{"formula": "interstitial nitrogen near the interface of SiO2 on Si3N4", "case": "1.2 Å from interface 1 in a-SiO2, bonded to 1 N for q = +3 and to 3 Si for q = -3", "xc": "TASK", "remark": "one site in one model; includes a wider rearrangement of the stack; the defect moves or rebonds away from this site; not converged with the cell's size; its depth differs with its charge; the same calculation in HSE06 missed its lab check", "disproportionation energy U_eff for 2 D^q → D^(q+1) + D^(q−1), q = -2 [eV]": -1.97}
{"formula": "gaseous Mo(CO)4(OH2)", "case": "name: aquatetracarbonylmolybdenum", "xc": "binary-encounter-Bethe (BEB) theory on G0W0 levels//ωB97X-D3(BJ)", "remark": "not checked against measurements", "total electron-impact ionization cross section at 8 eV [Å²]": 0.187, "total electron-impact ionization cross section at 10 eV [Å²]": 1.34, "total electron-impact ionization cross section at 12 eV [Å²]": 2.40, "total electron-impact ionization cross section at 15 eV [Å²]": 3.93, "total electron-impact ionization cross section at 20 eV [Å²]": 8.06, "total electron-impact ionization cross section at 30 eV [Å²]": 14.4}
{"formula": "(101)-oriented α-cristobalite SiO2 with a single-silanol surface concentration of 4.9 × 10¹⁴ cm⁻²", "case": "O atom (in C2H7O3Si; bonded to 2 O) of the adsorbed product of the step O-SiHMe2* + O3 → O-SiMe2(OOOH)* (earlier: SiH2Me2 binds at O-H and loses H as H2), areal coverage of 0.61 per square nanometer", "xc": "PBEsol ΔSCF on r2SCAN+rVV10 geometries", "remark": "not checked against measurements; the product may have lower forms; less sure, as electrons probably drifted into a level that the hole pulls down", "ΔBE O 1s (ref. O bonded to 2 O in gas-phase O3) [eV]": -6.55}
{"formula": "amorphous In-Zn-O with In:Zn = 1:1", "case": "In atom (bonded to 5 O; 2.99 Å from the defect) at an O vacancy with one H 2.2 Å away (charge -1; as H on metal; the missing O was bonded to 2 In and 1 Zn; the metals nearest to the vacant site are Zn at 1.7 Å, In at 1.7 Å, In at 1.9 Å, Zn at 3.1 Å and Zn at 3.5 Å)", "xc": "LAK on r2SCAN geometries", "remark": "such values missed their lab check, which had only other elements; a learned potential made the glass; it may ionize in a larger cell; metals trap two of the electrons, and in HSE06 such forms are almost never as stable as charge +1", "¹¹⁵In NMR quadrupolar coupling parameter C_Q [MHz]": 138}
{"formula": "CH2CHCHC* → CHCHCHC* + H* on θ-CuAl2(101) (Al/Cu-terminated)", "xc": "RPBE//rev-vdW-DF2", "remark": "the surface itself rearranges", "forward barrier Ea,fwd, referenced to the adsorbed reactant [eV]": 1.12}
{"formula": "ZrO2 on Si(001) with an interfacial SiO2 layer", "case": "interstitial H (charge -1; 2.7 Å into the amorphous SiO2 from the SiO2/ZrO2 interface nearest the channel's upper face; nearest its centre are H at 0.0 Å, Zr at 1.8 Å and O at 2.7 Å) in a stack", "xc": "PBEsol on HSE06 geometries", "remark": "atoms' shifts narrowly missed their lab check; one small model of the interface", "initial-state contribution to the defect-induced O 1s binding-energy shift of an atom 4.1 Å from the defect's center [eV]": -0.06, "initial-state contribution to the defect-induced O 1s binding-energy shift of an atom 4.2 Å from the defect's center [eV]": -0.06}
{"formula": "cubic ZnS (F-43m) doped with Cl on 6.25% of the S sites (1.6×10²¹ cm⁻³)", "case": "periodically repeated neutral dopants, lattice constants fixed at the undoped r2SCAN values, no SOC", "xc": "r2SCAN", "remark": "not checked against measurements", "no. of mobile electrons per dopant atom": 1}
{"formula": "uncovered (0001) face of ruthenium", "case": "band of the wag of CH2 bonded to C and three Ru (one mode per cell) at the reacting site before the step Et* → CH2=CH2* + H* (earlier: Et is adsorbed alone), 1.0 nm² per periodic cell", "xc": "r2SCAN+rVV10", "remark": "such values missed their lab check in r2SCAN+rVV10", "harmonic frequency ω [cm⁻¹]": 1373, "harmonic frequency of the deuterated isotopologue (D replacing H) [cm⁻¹]": 1039}
{"formula": "single Ti adatom on Ti(0001) with 3% in-plane biaxial tension", "xc": "PBEsol", "remark": "not checked against measurements", "adatom migration barrier for hopping in the most favorable direction [eV]": 0.069}
{"formula": "zinc-blende cadmium(II) telluride", "case": "phosphorus-phosphorus pair (P_Te–P_Te), charge +1, C2v symmetry, local vibrational mode: the 5th highest of 5, shared by the defect's P and P", "xc": "r2SCAN", "harmonic frequency ω [cm⁻¹]": 199}
{"formula": "hydroxylated monoclinic ZrO2(-111), with 4.5 bridging OH per nm²", "case": "surface O atom (bonded to 3 Zr, and to Si of the adsorbate; 0.9 Å below the adsorbate-free surface's top heavy atom) beside intact adsorbed Si2H6, coverage 0.75 per nm²", "xc": "HSE06 ΔSCF on r2SCAN+rVV10 geometries", "remark": "its lab check passed, but had no case like this; a bond of the surface opens", "O 1s BE (vs. E_vac of the adsorbate-free surface, one-point calibration to experiment) [eV]": 534.79, "O 1s core-level shift with respect to the substrate line [eV]": 0.16}
{"formula": "cristobalite-like GeSe2", "sg": "I-42d", "case": "Mn on Ge's site", "xc": "DD-RSH-CAM", "remark": "less sure for a partly filled d or f shell; this method missed its lab check", "(0/+1) donor level above the valence band [eV]": 0.25, "(0/+1) donor level below the conduction band [eV]": 2.60, "(−1/0) acceptor level above the valence band [eV]": 0.71, "(−1/0) acceptor level below the conduction band [eV]": 2.14, "(−2/−1) double acceptor level above the valence band [eV]": 1.19, "(−2/−1) double acceptor level below the conduction band [eV]": 1.66}
{"formula": "first transition state in the aqueous cleavage of the Si-O bond of Si(CF3)(OH)2-OSiH3 (a cluster model of a low-k film or a silane's monolayer) by HF", "case": "3 further explicit waters, etchant at 1 mol/L, associative path; at this point: Si-F forms and 2 H transfers", "xc": "ωB97M-V/SMD//B3LYP-D4", "Si–O(leaving group) Wiberg bond index": 0.73, "q_IAO(central Si) [e]": 1.77, "IAO charge on the leaving O [e]": -1.01, "WBI of the forming Si–F bond": 0.15}
{"formula": "rearranged form of amorphous HfO2 with F, then modified (added HF: 0.8 per nm²)", "case": "recoil ejection of OH from the surface, recoil: 11.13 eV to whole OH, direction: outward normal, O-Hf bonds to surface: 2, depth of group's O below highest atom: 2.52 Å, cell: 1.19 nm², temperature: 0 K, one trajectory", "xc": "r2SCAN molecular dynamics", "remark": "a learned potential made the glass", "magnetization integrated over the atomic spheres of the OH at 50.85 fs [μB]": 0.53, "magnetization integrated over the atomic spheres of the OH at 64.22 fs [μB]": 0.54}
{"formula": "breaking of the Al-O bond in a cluster model of Al2O3, Al(OH)2(H2O)-OAl(OH)2(H2O), on reaction with NH3 in the aqueous phase", "case": "3 extra explicit H2O, [etchant] = 1 M, incoming ligand coordinates to the metal first", "xc": "r2SCAN-D4/SMD//B3LYP-D4", "remark": "this method missed its lab check; includes the metal's uptake of water; the metal may hold too few waters; forms with a further bridge, which can be much lower, were left out", "ΔG of the product complex vs. separated reactants (25 °C) [kJ/mol]": -10.9}
{"formula": "dissociation of adsorbed CH2NH2 into adsorbed CH2NH and H on Pt(111)", "xc": "harmonic transition-state theory on optB88-vdW//rev-vdW-DF2", "remark": "the same calculation in rev-vdW-DF2 missed its lab check on barriers", "log10 of the forward rate constant in s⁻¹ at 200 °C": 1.2, "log10 of the forward rate constant in s⁻¹ at 300 °C": 3.3, "log10 of the forward rate constant in s⁻¹ at 400 °C": 4.8, "log10 kb (s⁻¹ per site, unit coverages) at 300 °C": 6.2}